First-principles data

## (110) silicon with a SiO2 overlayer, Si dangling bond (backed by three Si, a centre of the Pb family) near the interface, 0.9 Å deep in Si, measured from interface 2
TASK results
remark: one site in one model; shallow levels aren't counted
most stable defect charge state with the Fermi energy at the top of the silicon valence band: 0.00 e
most stable charge state for a Fermi level at the Si conduction-band edge: -1 e

## interstitial H near the interface of Si4O5N2 on Si(001), 2.5 Å into the Si from interface 2, bonded to 2 Si at charge +1, bonded to 1 Si at charge -1
r2SCAN results
remark: one site in one model; shallow levels aren't counted; its depth differs with its charge
most stable defect charge state with the Fermi energy at the top of the silicon valence band: 1 e
most stable charge state for a Fermi level at the Si conduction-band edge: -1 e

## Si dangling bond with two Si and one O back bonds near the interface of Si(001) with a HfO2/SiO2 stack, 0.6 Å into the silicon from its upper (001) interface with SiO2 (interface 1)
HSE06 results
remark: one site in one model; shallow levels aren't counted
most stable defect charge state with the Fermi energy at the top of the silicon valence band: 1 e
most stable charge state for a Fermi level at the Si conduction-band edge: 0.00 e

## an O vacancy near the interface of Hf0.5Zr0.5O2/SiO2 on Si(001), 2.8 Å into the amorphous Hf0.5Zr0.5O2 from interface 3, the second interface of SiO2 with Hf0.5Zr0.5O2, at a site bonded to 1 Hf + 3 Zr
HSE06 results
remark: one site in one model; shallow levels aren't counted; the defect moves or rebonds away from this site; a lower structure may be missing
most stable defect charge state with the Fermi energy at the top of the silicon valence band: 2 e
most stable charge state for a Fermi level at the Si conduction-band edge: 0.00 e